When CuAu-type Ga0.5In0.5As (biaxial ε∥ = +0.5%, (001) plane) is calculated with DFT-PBEsol, the strain along the (001) plane normal is -0.514 %.